Calculated properties

compound  space group  system  functional  electronic density of states near the Fermi level (within about 0.2 eV) [states/eV per atom]  average in-plane normal stress (+ tensile, − compressive) [GPa]
trigonal Ni2Ga2Al  P-3m1, No. 164  +1% biaxial strain in the (0001) plane  SOGGA  0.278  3.126